Q: What does DFT-PBEsol give for AlAsInP (No. 25) (+2% uniaxial strain along [100])?
A: The longest distance from As to its first shell of neighbours is 2.611 Å and the mean transverse strain is -0.565 %.

Q: What does DFT-PBEsol give for MnP-type AsFe (No. 62) (+1.6% biaxial strain in the (001) plane)?
A: The longest distance from As to its first shell of neighbours is 2.452 Å and the strain normal to the (001) plane is -1.252 %.

Q: What does DFT-PBE give for γ-AsLi3O4 (-0.75% biaxial strain in the (001) plane)?
A: The longest distance from As to its first shell of neighbours is 1.729 Å and the strain normal to the (001) plane is 0.582 %.

Q: What does PBE+D3(BJ) give for AsBrZn2 (No. 3) (-1.6% biaxial strain in the (001) plane)?
A: The longest distance from As to its first shell of neighbours is 2.524 Å and the strain normal to the (001) plane is 1.005 %.

Task: estimate the DFT-PBE result for In2B2N3As (Cm) (at 2.5 GPa).
Answer: longest distance from As to its first shell of neighbours 2.140 Å and change in volume -2.075 %

Task: estimate the DFT-PBEsol result for AsNb2P (No. 44) (+2% biaxial strain in the (100) plane).
Answer: longest distance from As to its first shell of neighbours 2.638 Å and strain normal to the (100) plane -1.652 %

Q: What does DFT-PBE give for Ca2Mg4AsBi3 (Cm) (+1.2% uniaxial strain along [001])?
A: The longest distance from As to its first shell of neighbours is 2.787 Å and the mean transverse strain is -0.306 %.

Q: What does rev-vdW-DF2 give for AsBrSn2 (No. 38) (+3% uniaxial strain along [100])?
A: The longest distance from As to its first shell of neighbours is 2.635 Å and the mean transverse strain is -0.866 %.